Computed values

At the DFT-r2SCAN level, the C–H complex (C_Si–Hᵢ) in silicon (charge +1, C3v symmetry, local vibrational mode: the highest of 4, mainly a stretch of C-H) shows a ν_harm of 2658 cm⁻¹, a vibrational wavenumber in the harmonic approximation using a cell with 64 sites of 2701 cm⁻¹, a harmonic frequency with the defect's H replaced by D of 1952 cm⁻¹ and a harmonic vibrational wavenumber after ¹²C → ¹³C isotopic substitution of the defect's C of 2650 cm⁻¹. According to RPBE at r2SCAN's lattice, the C–H complex (C_As–Hᵢ) in gallium(III) arsenide (charge 0, C3v symmetry, local vibrational mode: the 3rd highest of 4, 2-fold degenerate) has a vibrational wavenumber in the harmonic approximation using a cell with 64 sites and a single k point of 556 cm⁻¹. According to DFT-PBEsol, the band of the Si-O stretch of OH bonded to Si (mixed with the bend of OH bonded to Si; motion of the slab's own bonds; 3 modes per cell) at the reacting site before the step O-H* + MoOCl4 → O-MoOCl3* + HCl on hydroxylated α-cristobalite SiO₂(101) (single silanols, 4.9 OH/nm²) (1.6 nm² cell) (remark: such values missed their lab check in r2SCAN+rVV10) has an intensity-weighted harmonic frequency ΣI_iω_i/ΣI_i of 890 cm⁻¹. At the ωB97X-D3(BJ) level, gaseous TiHF⁺ (doublet, cation of: fluorohydridotitanium) shows a harmonic frequency 1 of 3 (lowest to highest) of 444 cm⁻¹, a harmonic frequency 2 of 3 (lowest to highest) of 859 cm⁻¹ and a harmonic frequency 3 of 3 (lowest to highest) of 1891 cm⁻¹. At the RPBE at r2SCAN's lattice level, the Ti–H complex (Ti_Si–Hᵢ) in 4H-silicon carbide (4H polytype, charge -1, Cs symmetry, local vibrational mode: the 2nd highest of 3) shows a ν_harm of 1290 cm⁻¹. At the rev-vdW-DF2 level, the band of the C-H stretch of CH3 bonded to N (mixed with the symmetric C-H stretch of CH2 bonded to C and N; the 4th highest in wavenumber of 4 such; 2 modes per cell) at the reacting site after the step N-H* + Hf(NEtMe)4 → N-Hf(NEtMe)3* + HNEtMe on β-Si₃N₄(0001) with 6.0 NH₂/nm² and 6.0 NH/nm² (1.5 nm² cell) (remark: such values missed their lab check in r2SCAN+rVV10; the product may have lower forms) shows an intensity-weighted harmonic frequency ΣI_iω_i/ΣI_i of 2824 cm⁻¹. According to r2SCAN+rVV10, a gain peak (mostly the O-H stretch of hydrogen-bonded OH bonded to two Hf; the higher in wavenumber of 2 such) in the infrared difference spectrum (after less before, reacting groups only, field normal to the surface, 20 cm-1 line width) of the step O-H* + HfI4 → O-HfI3* + HI on hydroxylated monoclinic HfO₂(1̄11) slab carrying 2.3 bridging and 2.3 terminal OH groups per square nanometer (1.3 nm² cell) (remark: such values missed their lab check in r2SCAN+rVV10; the product may have lower forms) has a ν̃_harm of 3545 cm⁻¹. At the DFT-PBEsol level, the band of the symmetric C-H stretch of CH3 bonded to C (2 modes per cell) at the reacting site after the step O-H* + Hf(MeCp)2Me(OMe) → O-Hf(MeCp)2(OMe)* + CH4 on hydroxylated α-Al2O3(0001), with 15.3 bridging OH per nm² (1.4 nm² cell) (remark: such values missed their lab check in r2SCAN+rVV10; the product may have lower forms) shows an intensity-weighted harmonic frequency ΣI_iω_i/ΣI_i of 2929 cm⁻¹. According to RPBE at r2SCAN's lattice, N on O's site next to a vacancy of Ga in β-Ga2O3 in C2/m (charge +4, at a 4-fold site of Ga and a 4-fold site of O, C1 but nearly Cs symmetry, local vibrational mode: the 2nd highest of 3) (remark: its lab check passed, but had no case like this) has a ν_harm of 1290 cm⁻¹. At the DFT-PBEsol level, the band of the in-plane vibration of H bonded to three Ru (the higher in wavenumber of 2 such; one mode per cell) at the reacting site after the step NH3 → NH2* + H* (NH3 dissociates at a bond to H) on bare Ru(0001) (1.0 nm² cell) (remark: such values missed their lab check in r2SCAN+rVV10; the product may have lower forms) shows a ν̃_harm of 868 cm⁻¹. At the r2SCAN+rVV10 level, the band of the bend of CH bonded to three C (the lower in wavenumber of 2 such; 8 modes per cell) on diamond(100)-(2×1), with one H on each dimer atom (1.0 nm² cell) (remark: less sure, as it couples to atoms that were held) shows an intensity-weighted harmonic frequency ΣI_iω_i/ΣI_i of 1155 cm⁻¹ and a vibrational wavenumber in the harmonic approximation with hydrogen exchanged for deuterium of 960 cm⁻¹. According to ωB97X-D3(BJ), gaseous Au(OH) (name: hydroxogold) has a harmonic frequency 1 of 3 (lowest to highest) of 569 cm⁻¹, a harmonic frequency 2 of 3 (lowest to highest) of 951 cm⁻¹ and a harmonic frequency 3 of 3 (lowest to highest) of 3847 cm⁻¹.